At the vdW-DF-cx level, Ga(TeO3)(OH) (P2_1/m) shows a calculated least direct gap of 3.48 eV.
According to hybrid DFT (HSE06), Ca3GeS4 (Pmmn) has a calculated least direct gap of 3.04 eV and a density of 2.93 g/cm³.